* AlCd₂ (space group P6̄2m): HSE frequency of the lowest Γ-point optical mode (negative values denote imaginary frequencies) 20.95 cm^-1